Simulation summary

## clean Pt(111), reaction MoF6 → MoF5* + F* (dissociative adsorption), 1.07 nm² simulation cell
r²SCAN+rVV10 results
remark: its electronic state is in doubt
zero-point correction to the reaction energy (from the separated reactants to the product): -0.02 eV

## fluorinated α-Al2O3(0001), with 10.2 F per nm², ligand transfer F* + BCl3 → Cl* + BFCl2, which hands Cl to a top Al atom (originally bonded to 2 O and 2 F; already with 2 Cl in place of as many F), 1.37 nm² cell
r²SCAN+rVV10 results
remark: the ligand ends on another atom; the starting surface has a lower form
zero-point correction to the reaction energy (from the separated reactants to the separated products): 0.01 eV

## LaF3(0001), ligand transfer F* + TiBr4 → Br* + TiFBr3, which hands Br to a top La atom (originally bonded to 9 F), in-plane supercell area: 1.33 nm2
r²SCAN+rVV10 results
remark: other bonds change too
zero-point correction to the reaction energy (from the separated reactants to the separated products): 0.01 eV

## amorphous SiO2 with 4.1 OH per nm², reaction O-H* + O-Pd(acac)* → (O)2Pd* + Hacac (later ligand exchange; following O-H* + Pd(acac)2 → O-Pd(acac)* + Hacac; the grafted Pd is bonded to one O and one OH of the surface), 1.45 nm² cell
r²SCAN+rVV10 results
remark: may be largely strain; one patch of a glass that a learned potential made; the initial surface has a lower form
zero-point correction to the reaction energy (to the separated products): -0.03 eV

## 2×1-reconstructed Ge(001), otherwise H-terminated, reaction Si2H6(g) → SiH3* + SiH3* (dissociative adsorption; SiH3 goes to the Ge atom and SiH3 to the B atom) at the two atoms of one dimer (bare Ge and bare B), 2.56 nm² simulation cell
r²SCAN+rVV10 results
remark: its electronic state is in doubt
zero-point correction to the reaction energy (from the separated reactants to the product): 0.03 eV

## Ge(111), with one H on each top Ge atom, etch step (*Ge)GeH3 → *GeH + GeH2(g) (GeH2 leaving), 1.25 nm² cell
r²SCAN+rVV10 results
zero-point correction to the reaction energy (to the separated products): -0.13 eV

## amorphous phase of Y2O3, reaction Y-O + HBr → Y-Br + H-O of one molecule with one Y-O bond, at one representative 2.2 Å Y–O bond, attacked Y coordinated by 6 O, leaving O by 4 Y at 104°, 106° and 134° to that bond
r²SCAN+rVV10 results
remark: a learned potential made the glass; other bonds change too; the molecule falls apart with no barrier; the attacked bond doesn't fully break
zero-point correction to the reaction energy (from the free gas and the empty glass): 0.17 eV

## otherwise adsorbate-free Si0.5Ge0.5(001) 2×1 surface, epitaxially strained to Si (−2.0%), reaction SiHCl2* → SiHCl* + Cl* (decomposition of an adsorbed fragment; the group's Cl moves to a surface Si atom that is three or more bonds from its site, and its Si atom bonds to a surface Si atom that is two bonds from its site) at the two atoms of one dimer (Si-SiHCl2 and Si-H), 2.36 nm² simulation cell
r²SCAN+rVV10 results
remark: a state with two lone dangling bonds may have a lower, spin-polarized form; one random arrangement of the alloy
zero-point correction to the reaction energy: 0.01 eV